Computed values

scalar-relativistic CCSD(T) run on an isolated pair of neutral Ca and Rh atoms, lowest electronic state found, relative to the separate atoms (remark: not checked against measurements) finished: V(r = 0.7 Å) = 530.9 eV, V(r = 0.8 Å) = 306.3 eV, V(r = 0.9 Å) = 180.9 eV, V(r = 1 Å) = 109.8 eV, V(r = 1.1 Å) = 67.55 eV, V(r = 1.2 Å) = 41.28 eV
ωB97X-D3(BJ) run on gas-phase abstraction CuI + H → Cu + HI finished: entropy change from separated reactants to the transition state on the doublet potential energy surface at 298 K and 1 bar = -91.4 J/(mol K), ΔZPVE from the separated reactants to the doublet TS = 9.5 kJ/mol
r2SCAN+rVV10 on rescaled rev-vdW-DF2 geometries run on one In atom in Ru(10-10) (substitutional site, top surface layer) (remark: the same calculation in rev-vdW-DF2 missed its lab check on pure metals) finished: ΔE for host + InH3(g) → host with In in place of one Ru + 3/2 H2(g) + Ru(s) = -3.63 eV, energy of segregation from the corresponding site 4.6 Å deep to this site (negative if favorable) = -2.56 eV
r2SCAN on HSE06 geometries run on c-elemental silicon, Cr–Ge defect pair (Cr_i–Ge_Si), charge +1, spin 5/2, about C2v symmetry, nucleus: Si with 4 Si at 2.33 to 2.35 Å, 4.8 Å from the atom with the most spin, mean of 2 alike (remark: the isotropic part lacks core polarization) finished: isotropic hyperfine constant a(²⁹Si) = -3.52 MHz, b(²⁹Si) (A∥ = a + 2b) = -0.23 MHz
LAK on r2SCAN geometries run on a-InGaZnO4, In atom (bonded to 6 O; 3.88 Å from the defect) at an O vacancy holding one H (charge +1; as H on metal; the missing O was bonded to 2 In and 1 Zn; nearest metals In at 2.0 Å, In at 2.2 Å, Zn at 2.6 Å, Ga at 3.4 Å and Ga at 3.6 Å) (remark: such values missed their lab check, which had only other elements; a learned potential made the glass; includes a lasting rearrangement of the glass) finished: ¹¹⁵In nuclear quadrupole coupling constant (C_Q) = -220 MHz
LAK with a full core hole on r2SCAN geometries run on amorphous In-Ga oxide (In:Ga = 1:1), O atom (neighbours Ga at 1.85 Å (which has 5 O), In at 2.01 Å (5 O), In at 2.25 Å (6 O)), defect-free, quenched sample 1, 1 eV broadening, energy scale calibrated to ZnO's measured peak (remark: not checked against measurements; a learned potential made the glass) finished: O K-edge absorption intensity at the top of peak 1 of 4 (as a cross section) = 0.78 Mb, O K-edge XAS intensity at the top of peak 2 of 4 (as a cross section) = 1.01 Mb, oxygen K-edge X-ray absorption cross section at peak 3 of 4 = 0.55 Mb, σ_peak (O K-edge, peak 4 of 4) = 0.39 Mb
LAK ΔSCF on r2SCAN geometries run on amorphous In-Zn oxide (In:Zn = 1:1), In atom (neighbours O at 2.04, 2.09, 2.31 and 2.37 Å; H at 1.70 Å; nearest metal Zn at 3.14 Å; 1.7 Å from the defect) at an O vacancy holding one H (charge -1; as H on metal; the missing O was bonded to 4 In; nearest metals In at 1.9 Å, In at 2.1 Å, In at 2.3 Å, In at 2.6 Å and Zn at 3.1 Å) (remark: not checked against measurements; a learned potential made the glass; it may ionize in a larger cell; metals trap two of the electrons, and in HSE06 such forms are almost never as stable as charge +1; without the cell's charged background, about 0.2 eV higher per unit of positive charge) finished: In 3d XPS binding energy shift vs. the mean over In atoms in the defect-free film = -0.29 eV
HSE06 ΔSCF on r2SCAN+rVV10 geometries run on clean (-111) face of HfO2 in the monoclinic phase, surface Hf atom (bonded to 5 O, and to 2 F of the adsorbate; 0.8 Å below the adsorbate-free surface's top heavy atom) beside reacted WF6 (split into F5W (on Hf and O) and F (on Hf)), coverage 0.76 per nm² (remark: its lab check passed, but had no case like this; its calibration, in a metal, may not carry over; other products may be lower; less sure for a transition metal in a compound) finished: Hf 4f7/2 BE (vs. E_vac of the adsorbate-free surface, one-point calibration to experiment) = 22.18 eV
r2SCAN+rVV10 run on free-standing wz-AlN(0001) (bulk space group P6_3mc, thickness of 6 cation layers), 2×2 cell, with 2 × (Cl⁻ added on the positive face and H⁺ added on the negative face) per 33 Å² cell (remark: not checked against measurements) finished: interlayer spacing between cation layers 1 and 2 (numbered from the positively polarized surface) = 2.403 Å, interlayer spacing between cation layers 2 and 3 (numbered from the positively polarized surface) = 2.439 Å, interlayer spacing between cation layers 3 and 4 (numbered from the positively polarized surface) = 2.430 Å, interlayer spacing between cation layers 4 and 5 (numbered from the positively polarized surface) = 2.436 Å, interlayer spacing between cation layers 5 and 6 (numbered from the positively polarized surface) = 2.411 Å
HSE run on missing O atom near the SiO2-on-Si3N4 interface, 2.6 Å into the amorphous SiO2 from interface 2, at a site bonded to 2 Si (remark: one site in one model) finished: total spin magnetization in charge state 0 = 0.00 μ_B, d(Si–Si), shortest across the vacancy in the 0 charge state = 2.30 Å
HSE run on beta-trisilicon tetranitride (space group P6_3/m, No. 176), substitutional Zn impurity at the Si site, in its lowest form at each charge (remark: not checked against measurements) finished: relaxation volume in charge state -1 with the Fermi level at the valence band maximum = 9.1 Å³, charge-state -1 relaxation volume, Fermi level pinned to the conduction band edge = 6.9 Å³
HSE06 on r2SCAN+rVV10 geometries run on a parallel bilayer of WS2 in AbA BcB stacking, sites lettered from the bottom, anions in capitals (remark: not checked against measurements) finished: computed E_gap = 1.91 eV
PBE0-D3(BJ)//ωB97X-D3(BJ) run on gaseous Ta(NtBu)F, name: (tert-butylimido)fluorotantalum finished: ΔE_elec(triplet − singlet) = 0.21 eV
HSE run on Ca/Hf co-substituted wurtzite AlN with cation-site fractions of 4.17% Ca and 4.17% Hf, stress-free, one quasi-random Al44Ca2Hf2N48 cell, single domain (remark: not checked against measurements) finished: stress-form piezoelectric constant (e33) = 1.75 C/m², stress-form piezoelectric constant (e31) = -0.63 C/m², stress-form piezoelectric constant (e15) = -0.33 C/m², clamped-film piezoelectric coefficient e31,f = -1.26 C/m²
r²SCAN run on F at the coincidence interface of Mo(110) with TiN(001), one solute atom per 0.84 nm², matched at 12:10 surface cells, rotated by 26.2°, TiN strained by -1.9% and -4.1% (remark: this method missed its lab check; an idealized interface, with no sites tried inside the TiN; the fracture surfaces are metastable) finished: Rice-Wang ΔW_sep per solute, solute retained on the cleaved Mo surface (< 0 embrittling) = -2.59 eV, work of separation with solute minus that without, per area (solute on the Mo side of the fracture) = -0.49 J/m2
r2SCAN+rVV10//rev-vdW-DF2 run on *CH2OH → *HCHO + *H on theta-CuAl2(001) (Al-terminated) (remark: the same calculation in rev-vdW-DF2 missed its lab check) finished: activation energy from the adsorbed reactant = 0.49 eV
ωB97X-D3(BJ) run on gaseous SiHMe(OEt)⁺, singlet, cation of: ethoxohydrido(methyl)silicon finished: distance between the central Si atom and a coordinating H atom = 1.471 Å, distance between the central Si atom and a coordinating C atom = 1.811 Å, interatomic distance d(Si-O) = 1.561 Å, angle subtended at Si by C and H = 122 deg, angle subtended at Si by C and O = 119 deg, angle subtended at Si by H and O = 119 deg
r2SCAN on HSE06 geometries run on bixbyite In2O3 (space group Ia-3), Cu on In's site, charge -1, spin 1/2, on the In site with 6 O at a mean 2.19 Å, about C2 symmetry, nucleus: O with 1 Cu at 1.99 Å and 3 In at 2.18 to 2.21 Å, 1.99 Å from the atom with the most spin, mean of 2 alike finished: ¹⁷O quadrupole coupling constant = 1.82 MHz, site spin magnetisation (Voronoi-cell integration) = 0.087 electrons
rev-vdW-DF2 run on atomic N on the Si-terminated tetragonal WSi2(112) surface, 1.2 N atoms/nm², most stable site finished: maximum host-atom displacement Δr_max = 0.23 Å, E_strain(host) = 0.29 eV
HSE06 (relaxed in HSE06) run on peroxide center from intrinsic hole trapping (q = +2) in amorphous indium-gallium-zinc oxide with a metal atom ratio of 3:1:1, on atoms within a few Å of an O site at the top of the valence band, originally bonded to Zn at 1.93 Å, In at 2.15 Å, In at 2.22 Å, In at 2.26 Å (remark: a learned potential made the glass; not checked against measurements, and a related check on crystals missed; one site in one model) finished: (2+/0) thermodynamic transition level below the conduction band edge = 1.41 eV, (2+/0) thermodynamic transition level above the valence band edge = 0.97 eV
r²SCAN run on β-gallium sesquioxide (space group C2/m, No. 12), Ti–N defect pair (Ti_Ga–N_O), in its lowest form at each charge (remark: not checked against measurements) finished: algebraically smallest eigenvalue of P_ij, the elastic dipole tensor, in the 0 charge state (positive if the crystal expands) = 2.1 eV, intermediate principal elastic dipole component, charge 0 (sign convention: positive = expansive) = 3.2 eV, P_1 in the 0 charge state (elastic dipole principal values ordered P_1 ≥ P_2 ≥ P_3, positive for dilatation of the crystal) = 3.4 eV
r2SCAN ΔSCF run on amorphous indium gallium zinc oxide with an atomic ratio of In:Ga:Zn = 1:3:2, nearest metal to an H on metal at an O vacancy holding one H (charge -1; with two electrons trapped on metals) (remark: not checked against measurements; a learned potential made the glass; some sites may ionize in a larger cell; some sites include a lasting rearrangement of the glass; most sites are probably less stable than at charge +1) finished: 1σ spread of the Ga 2p core-level binding-energy shift over 10 sites where that atom is Ga = 0.21 eV
r2SCAN+rVV10 run on Pca2₁ Hf0.25Zr0.75O2, stress-free, one quasi-random Zr24Hf8O64 cell finished: average Z*_Born(Hf) = 5.27 e, average Z*_Born(Zr) = 5.36 e, average Z*_Born(O) = -2.67 e
r2SCAN ΔSCF on r2SCAN+rVV10 geometries run on hydroxylated anatase TiO2(001), with 4.7 terminal OH per nm², Si atom (in C6H19N2Si, which has no bond to the surface; bonded to 2 N and 2 C) of reacted SiMe2(NMe2)2 (turned into C6H19N2Si (with H from the slab, with no bond to the surface)), coverage 0.78 per nm² (remark: not checked against measurements; the real surface's full reconstruction is left out; other products may be lower) finished: Si 2p3/2 binding energy shift with respect to Si bound to 2 N and 2 C in gas-phase bis(dimethylamino)dimethylsilane = 1.47 eV, initial-state part of the Si 2p3/2 shift (relative to Si bonded to 2 N and 2 C in gaseous SiMe2(NMe2)2) = 2.33 eV, final-state (screening) part of the Si 2p3/2 shift (relative to Si bonded to 2 N and 2 C in gaseous SiMe2(NMe2)2) = -0.86 eV
HSE run on Ti-on-S defect at an inner S position in a single layer of TiS3 in vacuum (remark: such values missed their lab check) finished: (2+/+) thermodynamic transition level above the valence band edge = -0.02 eV, (2+/+) thermodynamic transition level below the conduction band edge = 1.11 eV, (+2/+1) transition level referenced to vacuum = -5.79 eV
ωB97M-V//ωB97X-D3(BJ) run on gaseous HONH (remark: not checked against measurements) finished: adiabatic electron affinity EA_ad = 0.01 eV
GGA-PBEsol run on lithium metatantalate (space group R3c, No. 161), LiNbO3-type structure finished: unit-cell edge length a = 5.143 Å, c lattice constant = 13.776 Å [expt.: a = 5.143 Å (298 K)]
LAK on r2SCAN geometries run on amorphous In-Ga-Zn oxide (In:Ga:Zn = 4:1:1), Ga atom (neighbours O at 1.80, 1.86 and 1.87 Å; nearest metal Zn at 3.00 Å; 2.33 Å from the defect) with the most spin in its sphere at an O vacancy holding one H (charge 0; as H on metal; the missing O was bonded to 2 In, 1 Ga and 1 Zn; nearest metals Zn at 2.0 Å, In at 2.3 Å, In at 2.3 Å, Ga at 2.3 Å and Ga at 3.3 Å) (remark: a learned potential made the glass; it may ionize in a larger cell; this form is never the stable one in HSE06) finished: local s spin magnetization inside the PAW sphere = 0.053 electrons, p-projected spin density integrated over the atomic PAW sphere = 0.065 electrons, local d spin magnetization in the PAW sphere = 0.011 electrons
RPBE//rev-vdW-DF2 run on elementary step Al(CH3CH(CH2)CH3)3F* → Al(CH3CH(CH2)CH3)3* + F* over the Al-terminated (110) surface of γ-TiAl (remark: this method puts whole depositions too far uphill) finished: ΔE of reaction with adsorbates at infinite separation = 0.81 eV
PBEsol (partly with r2SCAN force constants) + T-matrix and Boltzmann transport run on zincblende carborundum, substitutional Ga impurity at the Si site, charge -1, no free-carrier scattering, 1e20 defects/cm³ (remark: the same calculation in r2SCAN missed its lab check on dopants that give free carriers; the defect's scattering is probably a little low) finished: mode-averaged phonon-defect scattering rate at ν = 2 THz = 0.24 ns⁻¹, mode-averaged phonon-defect scattering rate at ν = 3 THz = 1.9 ns⁻¹, mode-averaged phonon-defect scattering rate at ν = 4 THz = 14 ns⁻¹, mode-averaged phonon-defect scattering rate at ν = 6 THz = 280 ns⁻¹, mode-averaged phonon-defect scattering rate at ν = 8 THz = 80 ns⁻¹, mode-averaged phonon-defect scattering rate at ν = 12 THz = 67 ns⁻¹
ωB97M-V//ωB97X-D3(BJ) run on the gas-phase dissociation TeOF⁻ → TeO + F⁻ (remark: not checked against measurements) finished: ΔE_diss(0 K) = 2.34 eV
r²SCAN run on tantalum(III) nitride (space group P-62m, No. 189), interstitial Cl, most stable site, Cl takes a site of N and pushes that atom out, Cl next to 5 Ta and 3 N, host N displaced off the lattice sites, Cl taken from HCl with release of H2 (remark: not checked against measurements; the small cell strains the interstitial, raising its energy) finished: solution energy E_sol excluding zero-point energy = 7.61 eV, ZPE-corrected solution energy = 7.64 eV